Computed values

[r²SCAN] amorphous In-Ga-O with In:Ga = 1:5, H atom (neighbours Ga at 1.66 Å (which has 3 O), Ga at 1.78 Å (4 O); nearest O at 2.60 and 2.62 Å) at an O vacancy holding one H (charge +1; as H on metal; the missing O was bonded to 3 Ga; nearest metals Ga at 1.7 Å, Ga at 2.1 Å, Ga at 2.2 Å, Ga at 3.4 Å and Ga at 3.6 Å) (remark: such values missed their lab check, which had only other elements; a learned potential made the glass; the structure isn't a minimum in HSE06): quadrupole coupling C_Q of ²H = 0.078 MHz, field-gradient asymmetry η = 0.26
[r²SCAN] amorphous In-Zn-O with In:Zn = 2:1, H atom (neighbours Zn at 1.70 Å (which has 4 O), Zn at 1.74 Å (4 O), In at 2.39 Å (3 O); nearest O at 2.74 and 2.82 Å) at an O vacancy holding one H (charge -1; as H on metal; the missing O was bonded to 2 In and 1 Zn; nearest metals In at 1.4 Å, In at 2.0 Å, Zn at 3.1 Å, Zn at 3.2 Å and In at 3.7 Å) (remark: such values missed their lab check, which had only other elements; a learned potential made the glass; metals trap two of the electrons, and in HSE06 such forms are almost never as stable as charge +1; includes a lasting rearrangement of the glass; the sign means little, as η is near 1): quadrupole coupling C_Q of ²H = -0.041 MHz, field-gradient asymmetry η = 0.95
[HSE06 on r2SCAN geometries] a-InGaZnO (In:Ga:Zn = 2:1:2), H atom (neighbours Zn at 1.65 Å (which has 3 O), Zn at 1.69 Å (3 O); nearest O at 2.43 and 2.76 Å) at an O vacancy holding one H (charge -1; as H on metal; the missing O was bonded to 2 In and 2 Zn; nearest metals In at 2.0 Å, Zn at 2.0 Å, In at 2.1 Å, Zn at 2.3 Å and Ga at 3.4 Å) (remark: such values missed their lab check, which had only other elements; a learned potential made the glass; it may ionize in a larger cell; metals trap two of the electrons, and in HSE06 such forms are almost never as stable as charge +1): quadrupole coupling C_Q of ²H = 0.075 MHz, field-gradient asymmetry η = 0.24
[LAK on r2SCAN geometries] amorphous In-Ga-O with In:Ga = 3:1, H atom (of a hydroxyl; nearest O at 0.979 and 1.98 Å; its O has In at 2.16 Å (which has 5 O), In at 2.36 Å (7 O), In at 2.47 Å (6 O)) at interstitial H (charge +1; as a hydroxyl; nearest metals In at 2.7 Å, In at 2.7 Å, In at 2.8 Å, In at 2.9 Å and In at 3.0 Å) (remark: such values missed their lab check, which had only other elements; a learned potential made the glass; includes a lasting rearrangement of the glass): quadrupole coupling C_Q of ²H = 0.251 MHz, field-gradient asymmetry η = 0.05
[LAK on r2SCAN geometries] amorphous In-Zn oxide (In:Zn = 5:1), H atom (neighbours In at 1.82 Å (which has 5 O), In at 1.90 Å (5 O); nearest O at 2.50 and 2.66 Å) at interstitial H (charge -1; as H on metal; nearest metals In at 1.8 Å, In at 1.9 Å, Zn at 2.2 Å, Zn at 3.5 Å and In at 3.5 Å) (remark: such values missed their lab check, which had only other elements; a learned potential made the glass; usually not the lowest form at this charge): quadrupole coupling C_Q of ²H = 0.067 MHz, field-gradient asymmetry η = 0.28